DFT results

With PBEsol+DMFT, we obtain for tetragonal Ta4TiNbFe2 (space group #123) a max. long-lived d moment (PM state) of 0.410 μ_B, a maximum equal-time d-shell moment of 1.778 μ_B and a quasiparticle mass enhancement 1/Z of 1.398.
With PBEsol+DMFT, we obtain for monoclinic PtVMoS6 (space group #8) (at 1 GPa) a max. long-lived d moment (PM state) of 0.202 μ_B, a maximum equal-time d-shell moment of 1.776 μ_B and a quasiparticle mass enhancement 1/Z of 1.129.
Calculations on tetragonal NbTiMoCo (space group #99) (in the unit cell of HfTiMoCo) with PBEsol+DMFT yield a max. long-lived d moment (PM state) of 0.321 μ_B, a maximum equal-time d-shell moment of 1.736 μ_B and a quasiparticle mass enhancement 1/Z of 1.325.
With PBEsol+DMFT, we obtain for CoPdB2 (space group P21/c) (-2% uniaxial strain along [010]) a max. long-lived d moment (PM state) of 0.162 μ_B, a maximum equal-time d-shell moment of 1.430 μ_B and a quasiparticle mass enhancement 1/Z of 1.273.